DD-RSH-CAM run on rhombohedral lanthanum aluminium oxide, Moᵢ (remark: the guest may have taken a host atom's site) finished: minimum Mo–O interatomic distance in charge state +6 = 1.78 Å, minimum Mo–O interatomic distance in charge state +5 = 1.87 Å, minimum Mo–O interatomic distance in charge state +4 = 1.94 Å
DD-RSH-CAM run on rhombohedral barium metatitanate (space group #160), Moᵢ finished: minimum Mo–O interatomic distance in charge state +2 = 2.03 Å, minimum Mo–O interatomic distance in charge state +1 = 2.04 Å, minimum Mo–O interatomic distance in charge state 0 = 2.04 Å, minimum Mo–O interatomic distance in charge state -1 = 2.05 Å